Calculated properties

crystal & space group & system & method & remark & Fermi-contact hyperfine coupling a for silicon-29 [MHz] & anisotropic ²⁹Si hyperfine constant b (A∥ = a + 2b) [MHz] \\
\hline
4H-silicon carbide & P63mc & complex formed by a Mg substitutional on Si and a Sc substitutional on Si, 4H polytype, charge -1, spin 1, on the hexagonal site of Si and the quasi-cubic site of Si, about C1 symmetry, nucleus: Si with 4 C at 1.81 to 1.89 Å, 1.81 Å from the atom with the most spin & PBEsol on HSE06 geometries & the ground state is unsure; the isotropic part lacks core polarization & 8.62 & 0.06 \\